Calculated properties

1. Mn2CrS6 (space group C2/m): hybrid DFT (HSE06) calculated band gap 0.00 eV
2. F1 Li1 Mn1 O4 S1 (space group #2): hybrid DFT (HSE06) calculated band gap 5.98 eV
3. Ag1 Cu1 In2 S4 (space group #82): hybrid DFT (HSE06) calculated band gap 1.25 eV
4. F6 Hg1 Mg1 Zn1 (space group #163): hybrid DFT (HSE06) calculated band gap 4.47 eV
5. Ag1 Ba1 O9 P3 (space group #19): hybrid DFT (HSE06) calculated band gap 5.13 eV
6. BaSrCu2S2F2 (space group P4mm): DFT (r2SCAN) calculated band gap 2.02 eV
7. C9H5Cl3N2O (space group #14): r2SCAN+rVV10 calculated band gap 3.51 eV
8. NaZn2AlSe4 (space group I-42m): r2SCAN+rVV10 calculated band gap 2.15 eV
9. Ce1 K2 O3 (space group #12): hybrid DFT (HSE06) calculated band gap 4.20 eV
10. F6 Ni1 Tl2 Zn1 (space group #123): hybrid DFT (HSE06) calculated band gap 4.51 eV
11. Mg2 O12 Zr5 (space group #2): hybrid DFT (HSE06) calculated band gap 5.70 eV
12. C8H6FNO (space group P21): hybrid DFT (HSE06) calculated band gap 4.05 eV